DFT results

Task: estimate the CCSD(T)//PBE0-D3(BJ) result for the gas-phase reaction In(NEt2)3 + HF → InF(NEt2)2 + HNEt2 (remark: not checked against measurements).
Answer: enthalpy change of the reaction at 298 K -57.9 kJ/mol